r²SCAN+rVV10 run on TiCp2Me2 adsorbed on bare Cu(111), molecular adsorbate, areal density 1.14 nm⁻² finished: closest bonding distance of adsorbate H to surface Cu = 2.12 Å, largest adsorption-induced change in Ti-C bond length = -0.022 Å, largest adsorption-induced change in C-H bond length = 0.015 Å